Computed values

[transition-state theory on HSE06-D3(BJ)//r2SCAN+rVV10] amorphous Si3N4 with 4.3 NH2 and 4.3 NH per nm², reaction N-H* + HfCp2Cl2 → N-Hf(C5H5)2Cl* + HCl (HfCp2Cl2 = dichlorobis(cyclopentadienyl)hafnium) at a full inhibitor layer of acetic acid (bound by AcOH + NH2* → C2H3O2* + NH3; 4.3 per nm²), 1.16 nm² cell, gas at 10 Pa (remark: not checked against measurements; a higher saddle may lie on the way; a spectator ligand has slipped on or left its metal; its edge-sharing tetrahedra may be unusually reactive; one patch of a glass that a learned potential made; the slab has a lower form; with estimated vibrations): log10 of the site-normalized net reaction rate in s⁻¹ at 150 °C, with competing channels neglected = -36.5, log10 of the site-normalized net reaction rate in s⁻¹ at 250 °C, with competing channels neglected = -30.0, log10 of the site-normalized net reaction rate in s⁻¹ at 350 °C, with competing channels neglected = -25.6
[transition-state theory on ωB97M-V//r2SCAN+rVV10] amorphous HfO2 with 6.7×10¹⁴ OH/cm², reaction O-H* + BuCN → O-(BuCN·H)* (BuCN = pentanenitrile), 1.19 nm² slab cell, gas phase at 10 Pa (remark: r2SCAN+rVV10 missed its lab check on sticking probabilities; one patch of a glass that a learned potential made; the product can fall back, so it assumes a further step that takes 1 s): log10 of the site-normalized net reaction rate in s⁻¹ at 150 °C, with competing channels neglected = -8.0, log10 of the site-normalized net reaction rate in s⁻¹ at 250 °C, with competing channels neglected = -6.8, log10 of the site-normalized net reaction rate in s⁻¹ at 350 °C, with competing channels neglected = -7.1, log10 of the site-normalized net reaction rate in s⁻¹ at 450 °C, with competing channels neglected = -8.3
[transition-state theory on optB88-vdW//r2SCAN+rVV10] bare NiSi(010), in the setting Pnma, whose b is the shortest axis, reaction MoOCl4 → MoOCl3* + Cl*, 1.13 nm² cell, gas at 10 Pa (remark: r2SCAN+rVV10 missed its lab check on sticking probabilities; a structure isn't fully relaxed; the path was followed in a higher electronic state; the product can fall back, so it assumes a further step that takes 1 s; the slab has a lower form): log10 of the site-normalized net reaction rate in s⁻¹ at 150 °C, with competing channels neglected = 4.2, log10 of the site-normalized net reaction rate in s⁻¹ at 250 °C, with competing channels neglected = 4.1, log10 of the site-normalized net reaction rate in s⁻¹ at 350 °C, with competing channels neglected = 3.8, log10 of the site-normalized net reaction rate in s⁻¹ at 450 °C, with competing channels neglected = 3.4
[transition-state theory on rev-vdW-DF2//r2SCAN+rVV10] methylated amorphous SiO2 with 2.8 Si-CH3/nm² and 1.4 OH/nm² (model of SiOCH), reaction O-H* + MoO2Cl2 → O-MoO2Cl* + HCl at a full inhibitor layer of acetylacetone (enol) (bound by Hacac + OH* → C5H7O2* + H2O; 0.7 per nm²), 1.45 nm² slab cell, gas phase at 10 Pa (remark: not checked against measurements; one patch of a glass that a learned potential made; the slab may have a lower form; with estimated vibrations): log10 of the site-normalized net reaction rate in s⁻¹ at 250 °C, with competing channels neglected = -14.8, log10 of the site-normalized net reaction rate in s⁻¹ at 400 °C, with competing channels neglected = -11.5, log10 of the site-normalized net reaction rate in s⁻¹ at 550 °C, with competing channels neglected = -9.4
[transition-state theory on optB88-vdW//r2SCAN+rVV10] Si(100)-(2×1), with one Cl on each dimer atom, reaction MoO2Cl2 → MoOCl* + O* + Cl* (in which further bonds part too, opening one of the surface's Si-Si bonds, with one of its O inserted into a bond of the surface), 1.18 nm² cell, gas at 10 Pa (remark: r2SCAN+rVV10 missed its lab check on sticking probabilities; a lower path may exist; a structure isn't fully relaxed; its electronic state is in doubt; other bonds change too; the product can fall back, so it assumes a further step that takes 1 s; the saddle may be that of another motion; with estimated vibrations): log10 of the site-normalized net reaction rate in s⁻¹ at 150 °C, with competing channels neglected = -27.5, log10 of the site-normalized net reaction rate in s⁻¹ at 250 °C, with competing channels neglected = -24.9, log10 of the site-normalized net reaction rate in s⁻¹ at 350 °C, with competing channels neglected = -23.1, log10 of the site-normalized net reaction rate in s⁻¹ at 450 °C, with competing channels neglected = -21.8
[transition-state theory on optB88-vdW//r2SCAN+rVV10] Ru (0001), bare, reaction [C4H9S]* + Ru(PhEt)(Et-chd) → [C4H9S]Ru(PhEt)* + Et-chd (Ru(PhEt)(Et-chd) = (1-ethyl-1,4-cyclohexadiene)(ethylbenzene)ruthenium) at a full inhibitor layer of butanethiol (bound by BuSH → C4H9S* + ½ H2; 5.7 per nm²), 1.57 nm² slab cell, gas phase at 10 Pa (remark: not checked against measurements; from a constrained structure, not a true saddle; its electronic state is in doubt; the final products' energy is unknown; with estimated vibrations): log10 of the site-normalized net reaction rate in s⁻¹ at 150 °C, with competing channels neglected = -76.5, log10 of the site-normalized net reaction rate in s⁻¹ at 250 °C, with competing channels neglected = -62.0, log10 of the site-normalized net reaction rate in s⁻¹ at 350 °C, with competing channels neglected = -52.0
[transition-state theory on r2SCAN+rVV10] bare Mo(110), reaction MoO2Cl2 → MoO2Cl* + Cl* at a full inhibitor layer of butylamine (bound by BuNH2 → C4H10N* + ½ H2; 5.9 per nm²), 1.54 nm² cell, gas at 10 Pa (remark: not checked against measurements; from a constrained structure, not a true saddle; the adsorbed precursor is ionized, so this holds only at about one per cell; the inhibitors move aside, over an unknown barrier; the rate leaves out the wait in a deeper state, so may be far too fast; the top may be a constrained point on the way into the layer; with estimated vibrations): log10 of the site-normalized net reaction rate in s⁻¹ at 250 °C, with competing channels neglected = -13.9, log10 of the site-normalized net reaction rate in s⁻¹ at 400 °C, with competing channels neglected = -10.9, log10 of the site-normalized net reaction rate in s⁻¹ at 550 °C, with competing channels neglected = -8.9
[transition-state theory on rev-vdW-DF2//r2SCAN+rVV10] amorphous Ta2O5 with 4.7×10¹⁴ OH/cm², reaction O-[C4H12NSi]* + Ru(EtCp)2 → O-Ru(EtCp)* + [C4H12NSi]EtCp (Ru(EtCp)2 = bis(ethylcyclopentadienyl)ruthenium) at a full inhibitor layer of bis(dimethylamino)dimethylsilane (bound by SiMe2(NMe2)2 + H* → SiC4H12N* + C2H7N; 3.1 per nm²), 1.27 nm² slab cell, gas phase at 10 Pa (remark: not checked against measurements; from a constrained structure, not a true saddle; one patch of a glass that a learned potential made; the final products' energy is unknown; the slab has a lower form; with estimated vibrations): log10 of the site-normalized net reaction rate in s⁻¹ at 150 °C, with competing channels neglected = -66.2, log10 of the site-normalized net reaction rate in s⁻¹ at 250 °C, with competing channels neglected = -54.0, log10 of the site-normalized net reaction rate in s⁻¹ at 350 °C, with competing channels neglected = -45.7